{"compound": "Si2S3Se", "space_group": "P-1", "system": "P-1 order with 50% unlike pairs", "method": "rev-vdW-DF2", "formation energy [eV/atom]": -0.64}